Simulation summary

According to PBEsol, the sodium lithium cadmium bromide Na3Li3CdBr8 (C2/m) has an electron band mass of 0.37 m_0.

According to PBEsol, the indium gallium oxide InGaO3 (Cm) (+3% [001] uniaxial strain, lateral dimensions fixed) has an electron band mass of 0.17 m_0.

At the LDA level, GeBiSbTe4 (R-3m) (ε_[1-100] = +2%, uniaxial) (remark: doubtful: the gap is so narrow that the bands may be inverted) shows an electron band mass of 0.12 m_0.

At the PBE level, ZnBi2TiO6 (R3) shows an electron band mass of 0.77 m_0.